DFT results

r2SCAN gives VMoP2 [Imm2] an absorptive part of the interband relative permittivity at 0.5 eV of 46, an absorptive part of the interband relative permittivity at 0.75 eV of 15, an absorptive part of the interband relative permittivity at 1 eV of 12, an absorptive part of the interband relative permittivity at 1.25 eV of 14, an absorptive part of the interband relative permittivity at 1.5 eV of 23 and an absorptive part of the interband relative permittivity at 2 eV of 23.
r2SCAN predicts that Nd6CdSi2S14 [P3] has an effective hole mass parallel to the ab plane of 2.2 m_0 and a hole effective mass along c of 4.2 m_0.
r2SCAN gives TaV5W4 [P4/mmm] an optical absorption per unit volume of a small spherical particle in water between 400 and 700 nm of 11 μm²/μm³ and an optical absorption per unit volume of a small spherical particle in water between 700 and 1350 nm of 5.1 μm²/μm³.
r2SCAN predicts that Sc3Pd4In [R-3m] has an unscreened Drude plasma energy of 4.35 eV, a lowest unscreened intraband plasma energy over electric-field directions of 4.29 eV, a ħω of the lowest plasmon of 11.36 eV, a plasmonic quality factor −ε1/ε2 at 633 nm of 0.58, a solar energy absorption of an opaque layer of 40 % and a visible light transmittance of a 10 nm film of 53 %.
r2SCAN gives KSrYWO6 [F-43m] a CBM effective mass of 0.71 m_0.
r2SCAN gives La4Ag2AuIn [R-3m] a cell volume per atom of 28.3 Å³/atom.
r2SCAN+rVV10 predicts that C11H10N2O6 [P-1] has an E_above_hull of 377 meV atom⁻¹, an atomisation energy per atom of 4.94 eV/atom and a theoretical density of 1.68 g/cc.
r2SCAN+rVV10 gives Y5BTe2 [Pbam] a cell volume per atom of 26.4 Å³/atom.
r2SCAN gives Ca2Pd3Ag [P63/mmc] a Drude plasma frequency of 3.58 eV, a vF,rms of 4.92 ×10⁵ m/s, a product of resistivity and mean free path of 20.3 ×10⁻¹⁶ Ω m², a plasma frequency along the direction where it is lowest of 3.54 eV, a maximum plasma frequency of 3.66 eV and an electrical resistivity times electron mean free path (ρ·λ) for transport along the best axis of 18.3 ×10⁻¹⁶ Ω m².
r2SCAN gives Cd2UWO8 [Cmmm] a hole effective mass along the a axis of 0.39 m_0, a hole effective mass along c of 9.1 m_0 and a b-axis hole mass mh,b of 9.3 m_0.
r2SCAN predicts that Ca4SnP [P4/mmm] has a cell volume per atom of 30.9 Å³/atom.
r2SCAN predicts that Y5ZrP6 [C2/m] has a hyperbolic bandwidth of 0.00 eV and an average interband contribution to Im(ε) in the 800–2500 nm range of 3.1.
r2SCAN gives Mn6RuPt [P4/mmm] a reflectance at 450 nm of 56 %, a reflectance at 550 nm of 59 %, a reflectance at 633 nm of 59 % and a reflectance at 650 nm of 59 %.
r2SCAN gives B2 ScRu [Pm-3m] (remark: metallic, and in good metals electrons carry most of the heat) an electronic contribution to the thermal conductivity at 300 K (Wiedemann–Franz law) of 110 W/mK, a B/G ratio of 2.65, a longitudinal elastic wave velocity (vl) of 5.54 km s⁻¹, a transverse sound velocity of 2.77 km s⁻¹, an average speed of sound of 3.11 km s⁻¹, a Debye temperature of 365 K and a minimum phonon thermal conductivity of 0.96 W/mK.
r2SCAN gives Ta3WMo8 [Immm] an optical dielectric constant (real part, 633 nm) of -0.42 and an imaginary part of the dielectric function at 633 nm of 25.
r2SCAN gives SrTaNbIr2 [I-4m2] a Sr 4d projected DOS at the Fermi level (states/eV per Sr atom) of 0.49, a Ta 5d projected DOS at the Fermi level (states/eV per Ta atom) of 0.64, a Nb 4d projected DOS at the Fermi level (states/eV per Nb atom) of 0.71 and an Ir 5d projected DOS at the Fermi level (states/eV per Ir atom) of 0.20.